First-principles data

DFT-HSE06 run on GaN, Mn-S pair (Mn_Ga–S_N), charge +1, spin 2, about Cs symmetry, nucleus: Ga with 4 N at 1.94 to 1.98 Å, 3.13 Å from the atom with the most spin, mean of 2 alike (remark: the isotropic part lacks core polarization) finished: ⁶⁹Ga A-tensor eigenvalue of least magnitude = 9.79 MHz, ⁶⁹Ga principal hyperfine coupling constant (second largest in magnitude) = 10.4 MHz, gallium-69 hyperfine parameter along the principal axis of strongest coupling = 12.0 MHz